When BaAgAuF6 [C2] is calculated with SevenNet-0 (machine-learned potential), the lowest ω_opt(Γ) (< 0 if imaginary) is 46.94 cm-1. When GaB3PAs3 [Cm] is calculated with PET-OMat-S (machine-learned potential), the G_Hill is 83.81 GPa, the Young's modulus (Voigt–Reuss–Hill average) is 200.3 GPa, the Hill-averaged Poisson ratio is 0.195, the empirical-model Hv is 12.65 GPa, the aggregate compressional wave velocity VP is 6.791 km s⁻¹ and the transverse sound velocity vt of the polycrystalline aggregate is 4.179 km s⁻¹.